According to WC, a Bi-for-Te substitution (BiTe) (site 2 of 3) in Pd5NiTe6 (space group P-3m1) (16.7% Bi doping) has an average DOS within approximately ±0.4 eV of the Fermi level of 0.555 states/eV per atom.
At the GGA-PBE level, a neutral Si vacancy in GeSiCSn (space group R3m) (28-atom cell) shows an average DOS within approximately ±0.4 eV of the Fermi level of 0.192 states/eV per atom.